## Ga$_3$Mg$_2$Pt$_2$ in No. 12
r²SCAN results
calculated density: 9.036 g/cm³
mean NN distance: 2.587 Å
lattice parameter along the a axis: 9.357 Å
b-axis length: 4.063 Å
lattice constant c: 6.708 Å
conventional-cell β: 111.0 °